Calculated properties

* Ru2TaTi (Fm-3m, cubic): PBEsol crystal density 12.07 g/cm³, decomposition energy ΔEd (compound minus competing phases) 25 meV atom⁻¹, N(EF) 0.85 per eV per atom